Simulation summary

With HSE06, we obtain for SrAs [P6̄m2] a theoretical smallest direct gap of 1.40 eV and a bandgap calculated with spin–orbit coupling (SOC) of 0.43 eV.